Computed values

At the r2SCAN on r2SCAN+rVV10 geometries level, Mn-doped 2H-MoSe₂ (P63/mmc) with 4.17% of Mo sites substituted (6.7×10²⁰ cm⁻³) (bulk, neutral dopants in a periodic supercell, pristine r2SCAN+rVV10 lattice constants, C2v site symmetry, SOC neglected) (remark: not checked against measurements; another form is close in energy, and other methods may prefer it; the valence band edge is ill-defined) shows an energy shift on doping of the lowest component of the split valence band maximum in the majority-spin channel of -0.193 eV, a spectral weight (SW) of the lowest-energy majority-spin level arising from VBM splitting of 57 %, a shift due to doping of the second-lowest majority-spin level arising from the splitting of the valence band maximum (VBM) of 0.175 eV, a majority-spin spectral weight carried by the second-lowest level arising from the splitting of the valence band maximum (VBM) of 28 %, a shift on doping of the third-lowest level into which the valence band edge splits, majority spin of 0.501 eV and a spectral weight of the third-lowest level into which the valence band edge splits, majority spin of 11 %.

According to TASK on r2SCAN geometries, MgZnO₂ (Pmc21) with 12.5% of the Zn sites occupied by Nb (2.6×10²¹ cm⁻³) (ordered alloy, periodic neutral dopants, undoped r2SCAN lattice parameters, site sym. m, w/o SOC) (remark: not checked against measurements; the host is distorted throughout the cell; another form is close in energy, and other methods may prefer it) has an energy shift on doping of the lowest component of the split valence band maximum in the majority-spin channel of -0.512 eV, a spectral weight (SW) of the lowest-energy majority-spin level arising from VBM splitting of 14 %, a shift due to doping of the second-lowest majority-spin level arising from the splitting of the valence band maximum (VBM) of -0.122 eV and a majority-spin spectral weight carried by the second-lowest level arising from the splitting of the valence band maximum (VBM) of 49 %.

According to HSE06 on r2SCAN geometries, GaN (P63mc) with Hg on 2.78% of the Ga sites (1.2×10²¹ cm⁻³) (periodic array of neutral dopants, at the undoped r2SCAN lattice, no spin-orbit coupling) (remark: not checked against measurements; the valence band edge is ill-defined) has a minority-spin VB edge shift (doped − undoped), lowest split level of -0.132 eV, a minority-spin spectral weight of the lowest VBM sublevel of 71 %, a change in energy with doping of the next-to-lowest level split from the top of the valence band, for minority spin of 0.797 eV and a VBM spectral weight in the second lowest of its split levels (minority spin) of 24 %.

At the LAK on r2SCAN geometries level, Zn₂SnO₄ (P₄₁₂₂) with Ga at 1.5×10²¹ cm⁻³ on 6.25% of Zn sites (ordered array of neutral impurities, 6 nearest-neighbor O, pure host's r2SCAN lattice, local symmetry 2, spin-orbit coupling neglected) (remark: not checked against measurements; another form is close in energy, and other methods may prefer it) shows an energy shift upon doping of the lowest component of the split valence band maximum of -0.384 eV, a spectral weight of the lowest sublevel of the split valence band edge of 14 %, an Ev(doped) − Ev(undoped) for the second-lowest sublevel of the split edge of -0.054 eV, a VBM spectral weight (second split component from the bottom) of 46 %, a doping-induced shift of the third-lowest split valence band edge level of 0.024 eV and a share of spectral weight in the third-lowest sublevel of the split VBM of 30 %.